Formula, System, Method, Remark, N 1s core-level shift with respect to N bound to 3 H atoms in gaseous NH₃ [eV]
α-cristobalite SiO2(101) with 4.9 single silanols per nm², "N atom (in Cl3H2NTa; bonded to 2 H and Ta) of the adsorbed product of the step O-TaCl4* + NH3 → O-TaCl3(NH2)* + HCl (earlier: TaCl5 binds at O-H and loses Cl as HCl), coverage 0.61 per nm²", HSE06 ΔSCF on r²SCAN+rVV10 geometries, not checked against measurements; the product may have lower forms, -0.91